First-principles data

r²SCAN with HSE06 band edges predicts that vanadium at the Hf position in polar orthorhombic HfO₂ [Pca2₁] (remark: such peaks were too low in GaN; this method missed its lab check on levels) has an emission peak if radiative (electron capture at charge 0) of 2.07 eV.
r²SCAN+rVV10 predicts that Pd_3/α-Al₂O₃(0001) (clean surface) (lowest-energy 2D structure, lying flat) (remark: the flat form isn't level) has a shortest Pd-Pd distance within the cluster of 2.51 Å, a shortest distance to a surface O atom of 2.16 Å, a net Bader charge on the cluster of -0.18 e, a net Hirshfeld spin moment on the cluster of 1.8 μB and an adhesion energy against the free cluster frozen in this shape (positive if bound) of 3.45 eV.
LAK on r²SCAN geometries gives an In atom (neighbours O at 2.11, 2.12, 2.17, 2.34 and 2.39 Å; H at 1.89 Å; nearest metal Zn at 2.94 Å; 1.89 Å from the defect) at interstitial H (charge -1; as H on metal; nearest metals In at 1.9 Å, In at 2.0 Å, In at 2.2 Å, Zn at 2.9 Å and Ga at 3.2 Å) in amorphous 2:2:1 indium-gallium-zinc oxide (remark: such values missed their lab check, which had only other elements; a learned potential made the glass; usually not the lowest form at this charge) a quadrupole coupling C_Q of ¹¹⁵In of -171 MHz and a field-gradient asymmetry η of 0.59.
r²SCAN predicts that an O atom (bonded to 2 In and 1 Ga; 3.21 Å from the defect) at interstitial H (charge -1; as H on metal; nearest metals Ga at 1.6 Å, Ga at 2.0 Å, Ga at 2.8 Å, Zn at 3.3 Å and In at 3.4 Å) in amorphous InGaZnO₄ with a low mass density of 4.75 g cm⁻³ (remark: such values missed their lab check; a learned potential made the glass; usually not the lowest form at this charge) has a quadrupole coupling C_Q of ¹⁷O of 5.08 MHz and a field-gradient asymmetry η of 0.53.
r²SCAN+rVV10 gives the reaction Si* + F* + HNMe2(g) → Si(NMe2)* + HF(g) at a top Si atom (originally bonded to 3 O and 1 F) on α-cristobalite SiO₂(101) with 4.9 F atoms per nm² (1.63 nm² supercell) (remark: not checked against measurements) a reaction energy of the ligand's uptake of 0.69 eV.
r²SCAN+rVV10 gives the reaction HfCp2Cl2 → C10H9Cl2Hf* + H* (by C-H scission; HfCp2Cl2 = dichlorobis(cyclopentadienyl)hafnium) at a full inhibitor layer of acetic acid (bound by AcOH → C2H3O2* + ½ H2; 7.6 per nm²), less one molecule per cell, on Ru (0001), bare (surface cell area 1.57 nm²) a Bader charge of the reacting Ru atom at the transition state of 0.14 e, a Bader charge of the reacting C atom at the transition state of -0.17 e and a Bader charge of the reacting H atom at the transition state of 0.01 e.
ωB97M-V/C-PCM//B3LYP-D4 gives the aqueous cleavage of the Ge-O bond of GeF3-OSiH3 (a cluster model of SiGe's oxide) by HF2⁻ (3 further explicit waters, etchant at 1 mol/L, associative path) (remark: this method missed its lab check; the change with temperature is unreliable) a log10 of the Eyring rate per bond in s⁻¹ (80 °C, 1 mol/L of etchant) of 5.5.
r²SCAN predicts that a C dangling bond (backed by three Si) near the interface of SiO2 on the polar faces of 4H-SiC (0.8 Å into the 4H-SiC from interface 2, the C face, (000-1), of 4H-SiC against SiO2, total charge 0, reaction: C• + H2 → C-H + H) (remark: one path at one site in one model; the products have a lower arrangement; the same calculation in HSE06 missed its lab check) has a reverse barrier of 0.10 eV and a reaction energy (final less initial state) of 0.06 eV.